First-principles data

| crystal | space group | case | method | remark | result | observed |
|---|---|---|---|---|---|---|
| MoO₄Ta | Pm, #6 | free-standing 2D crystal, 1L nanosheet | rev-vdW-DF2 | - | cleavage energy E_cl 0.3 J/m2 | - |
| Ga2AlPAs2 | P3m1 | (11-20) surface, 5.9 Å film | DFT-PBE | - | conduction band minimum below the vacuum level 4.9 eV | - |
| S₃Se₅Sn₄ | Cm, #8 | free-standing 2D crystal, 2L | r2SCAN+D3(BJ) | doubtful | electron effective mass m* 0.34 m_0 | - |
| trigonal barium silicide | - | point defect Sr_Ba, 1-in-9 replacement | DFT (LDA) | - | D(E) averaged from about 0.4 eV below to about 0.4 eV above E_F 0.328 states/eV per atom | - |
| IrO₄W | Cmmm, #65 | (010)-oriented surface, 13.5 Å thick layer | PET-MAD-S 1.6 (machine-learned potential) | - | surface formation energy 1.0 J/m2 | - |
| chalcopyrite lithium indium sulfide | - | point defect Sb_S, x_Sb = 25% | DFT (LDA) | doubtful: the moment doesn't fit the electron count, so bands are partly filled on this k-mesh | total magnetic moment per cell 0.788 μB; maximum local spin moment 0.236 μB | - |
| CuPt-ordered AlAs₂Ga | - | - | PET-OMAD-S (machine-learned potential) | - | formation energy -0.4 eV per atom | - |
| HfNi₂O₆Ti | R3, #146 | - | LDA+U | - | total magnetic moment per atom 0.4 Bohr magnetons per atom | - |
| C₃Hf₄N₂Nb | Imm2, #44 | (010)-oriented surface, 6.8 Å thick layer | DFT-PBEsol | - | vacuum work function 3.1 eV | - |
| Li₂Si | R3̄m, #166 | (112̄0)-oriented surface, 6.5 Å thick layer | DFT-PBEsol | - | surface formation energy 0.7 J/m2 | - |
| carborundum (SiC) | R3̄m, #166 | (112̄0)-oriented surface, 10.8 Å thick layer | MEAM (force field) | - | surface formation energy 3.4 J/m2 | SiC (hexagonal, P63mc): mean surface energy = 3 J/m² |
| As₃GaIn₂ | Cc, #9 | (010)-oriented surface, 6.3 Å thick layer | DFT-PBEsol | - | conduction band minimum below the vacuum level 4.7 eV | - |
| N₂NbTa | P6̄m2, #187 | (112̄0)-oriented surface, 8.9 Å thick layer | DFT-PBE | - | D(E) averaged from about 0.2 eV below to about 0.2 eV above E_F 0.361 states/eV per atom | - |
| HfO₃Sn | R3̄, #148 | free-standing 2D crystal, 1L nanosheet | DFT-r2SCAN | - | E_vac − E_VBM 5.8 eV | - |
| Rh | Fm-3m | (111) surface, 8.7 Å film | DFT-PBEsol | - | average distance from each atom to its closest neighbor 2.644 Å; film thickness t from the outermost nuclear positions 6.444 Å; separation of the closest pair of atoms 2.644 Å | - |
| YTaO4 | P21 | - | r2SCAN+D3(BJ)-ATM | - | electron effective mass m* 1.41 m_0 | - |
| B₂FeNi | Pmn2₁, #31 | (010)-oriented surface, 20.8 Å thick layer | DFT-PBEsol | doubtful: it includes the strain energy of another functional's geometry | surface formation energy 2.8 J/m2 | - |
| zinc indium telluride (ZnIn₂Te₄) | I4̄, #82 | - | DFT (LDA) | - | electron effective mass m* 0.08 m_0 | - |
| TaNbS4 | P2/m | - | PBE+D3(BJ) | - | D(E) averaged from about 0.2 eV below to about 0.2 eV above E_F 0.511 states/eV per atom | - |
| AlInN₆Sc₄ | C2/m, #12 | - | DFT-PBEsol | - | ε(0) 44 | - |
| CGe₃Si₃Sn | P1, #1 | - | DFT-PBE | - | lattice constant a 3.878 Å; cell length b 6.630 Å; lattice constant c 6.705 Å | - |
| Hf₂N₅NbTi₂ | Imm2, #44 | - | DFT-r2SCAN | - | volume per atom 11 Å³ per atom | - |
| normal spinel Mg2SnO4 | Fd-3m | - | r2SCAN+D3(BJ)-ATM | - | formation energy -2.5 eV per atom | - |
| SnGeO4 | P-421m | (001) surface, 6.1 Å film | DFT-PBE | - | E_vac − E_VBM 7.8 eV | - |
| Pt₃W | I4/mmm, #139 | (100)-oriented surface, 7.8 Å thick layer | DFT-PBE | - | average distance from each atom to its closest neighbor 2.649 Å; film thickness t from the outermost nuclear positions 5.963 Å; separation of the closest pair of atoms 2.584 Å | - |
| In2Si2O7 | C2/m | (110) surface, 15.6 Å film | DFT (LDA) | doubtful: it includes the strain energy of another functional's geometry | surface formation energy 1.3 J/m2 | - |
| CRuTiV | P3̄m1, #164 | point defect Se_C (next to 6 Ti), 1-in-8 replacement | DFT-PBEsol | - | lattice constant a 2.929 Å; lattice constant c 13.04 Å; mean distance between the dopant and its 6 nearest neighbours 2.296 Å; change in cell volume per atom 3.653 % | - |
| Os₂Si₂Th | I4/mmm, #139 | (100)-oriented surface, 4.2 Å thick layer | DFT-r2SCAN | - | vacuum work function 4.7 eV | - |
| O₄SiSn | Pmmm, #47 | - | SevenNet-0+D3(BJ) (machine-learned potential) | - | volume per atom 10 Å³ per atom | - |
| CdSSe₂Zn₂ | Cm, #8 | (010)-oriented surface, 8.1 Å thick layer | DFT-PBE | - | E_vac − E_VBM 5.8 eV | - |
| Al₅GaN₆ | - | (101̄0) surface slab, thickness ≈ 9 Å, indexed as {11-20} in the underlying hexagonal cell | DFT-HSE06 | - | calculated smallest valence-to-conduction band gap at the same k-point 4.090 eV | - |
| Si2CGe | P3m1 | (11-20) surface, 8.5 Å film | DFT-PBEsol | - | E_vac − E_VBM 4.5 eV | - |